DFT results

Within PBEsol, Na2AcYSe4 (space group No. 10) is found to have a bulk modulus of 37 GPa.